At the HSE06 + SOC level, n-type conduction in laurionite-type PbOHI shows a Seebeck coefficient at 300 K (doping 1e+18 per cm³) of -583 μV/K, a Seebeck coefficient at 300 K (doping 1e+19 per cm³) of -386 μV/K, a Seebeck coefficient at 300 K (doping 1e+20 per cm³) of -202 μV/K and a Seebeck coefficient at 300 K (doping 1e+21 per cm³) of -63 μV/K.
According to HSE06 + SOC, hole-type charge carriers in Ti$_{2}$ThO$_{6}$ (#15) has a Seebeck coefficient at 300 K (doping 1e+18 per cm³) of 732 μV/K, a Seebeck coefficient at 300 K (doping 1e+19 per cm³) of 534 μV/K, a Seebeck coefficient at 300 K (doping 1e+20 per cm³) of 338 μV/K and a Seebeck coefficient at 300 K (doping 1e+21 per cm³) of 154 μV/K.
At the r²SCAN + SOC level, n-type conduction in antiperovskite AlSc$_{3}$C (#221) (remark: The undoped crystal's own electrons and holes change the coefficient by 10 μV/K or more up to 10²⁰ per cm³ at 300 K, up to 10²¹ at 600 K and up to 10²¹ at 900 K, and the second set's often at heavier doping and lower temperature too. Those values hang on the overlap, and on giving electrons and holes the same relaxation time. r2SCAN can close a real gap. HSE06 gives these bands no gap) shows a Seebeck coefficient at 300 K (doping 1e+18 per cm³) of -33 μV/K, a Seebeck coefficient at 300 K (doping 1e+19 per cm³) of -34 μV/K, a Seebeck coefficient at 300 K (doping 1e+20 per cm³) of -41 μV/K and a Seebeck coefficient at 300 K (doping 1e+21 per cm³) of -34 μV/K.
According to r²SCAN + SOC, n-type conduction in Ag$_{3}$GaP$_{2}$O$_{8}$ (#12) has a Seebeck coefficient at 300 K (doping 1e+18 per cm³) of -406 μV/K, a Seebeck coefficient at 300 K (doping 1e+19 per cm³) of -215 μV/K and a Seebeck coefficient at 300 K (doping 1e+20 per cm³) of -70 μV/K.
According to HSE06 + SOC, electrons in LiZnN (F-43m) has a Seebeck coefficient at 300 K (doping 1e+18 per cm³) of -281 μV/K, a Seebeck coefficient at 300 K (doping 1e+19 per cm³) of -112 μV/K and a Seebeck coefficient at 300 K (doping 1e+20 per cm³) of -30 μV/K.
At the r²SCAN + SOC level, n-type conduction in SnMgYb (#189) (remark: The undoped crystal's own electrons and holes change the coefficient by 10 μV/K or more up to 10²⁰ per cm³ at 300 K, up to 10²¹ at 600 K and up to 10²¹ at 900 K, and the second set's often at heavier doping and lower temperature too. Those values hang on the overlap, and on giving electrons and holes the same relaxation time. r2SCAN can close a real gap) shows a Seebeck coefficient at 300 K (doping 1e+18 per cm³) of -106 μV/K, a Seebeck coefficient at 300 K (doping 1e+19 per cm³) of -106 μV/K, a Seebeck coefficient at 300 K (doping 1e+20 per cm³) of -105 μV/K and a Seebeck coefficient at 300 K (doping 1e+21 per cm³) of -82 μV/K.
According to r²SCAN + SOC, electrons in Na2PtH4 (I4/mmm) has a Seebeck coefficient at 300 K (doping 1e+18 per cm³) of -424 μV/K, a Seebeck coefficient at 300 K (doping 1e+19 per cm³) of -231 μV/K and a Seebeck coefficient at 300 K (doping 1e+20 per cm³) of -78 μV/K.
According to HSE06 + SOC, n-type conduction in PdHgP$_{2}$O$_{7}$ (#15) has a Seebeck coefficient at 300 K (doping 1e+18 per cm³) of -609 μV/K, a Seebeck coefficient at 300 K (doping 1e+19 per cm³) of -412 μV/K, a Seebeck coefficient at 300 K (doping 1e+20 per cm³) of -222 μV/K and a Seebeck coefficient at 300 K (doping 1e+21 per cm³) of -76 μV/K.